DFT results

SnPdS (No. 198) was studied in derived from perturbation theory for the dielectric response (r2SCAN), where its largest principal refractive index equals 5.25 and its mean Born dynamical charge on Pd equals -2.10 e. Within r2SCAN, Ag2MgCa (No. 123) is found to have a V/N of 21.5 Å³ per atom. Within r2SCAN+rVV10, HfScI6 (No. 146) is found to have a largest principal plasma frequency of 1.15 eV and a plasma frequency ratio (largest/intermediate) of 1.0. Pb2InTl (No. 166) was studied in PBEsol, where its ωln equals 5.2 meV, its λL (clean limit) equals 37 nm, its ξ_clean equals 222 nm, its relative spread of the superconducting gap Δk across the Fermi surface equals 33 % and its λ⟨ω²⟩ equals 38 meV². α-niobium oxide phosphate was studied in r2SCAN+rVV10, where its mass density equals 4.10 g/cc, its energy above the lowest-energy combination of other phases equals -51 meV/atom and its cohesion energy equals 6.24 eV/atom. Within at 0 K, the Pockels tensor, WNbK3O7 (No. 11) is found to have a largest clamped electro-optic coefficient of 0.00 pm/V, a clamped (n³r/ε)_max with ε along the field of 0.00 pm/V and a max. n³r^S of 0.00 pm/V. Al4Sc3La (No. 123) was studied in r2SCAN, where its net magnetization equals 0.00 μ_B/atom. Within r2SCAN+D4, zirconium nitride fluoride (No. 166) is found to have a min ω_opt(Γ) of 161 cm-1, a max. Gamma-point phonon frequency (incl. LO/TO splitting) of 747 cm-1 and a lowest principal value of static εr of 16.24.